GaIn2Te4 (space group P3m1, No. 156), two-dimensional crystal, 1L by PBE+D3(BJ) => formation energy -0.15 eV/atom
B20 AuBe by PBEsol => formation energy -0.21 eV/atom